1. Al6P5As (space group No. 156): MACE-MPA-0 (machine-learned potential) lowest zone-center optical phonon frequency (negative if imaginary) 57.67 cm⁻¹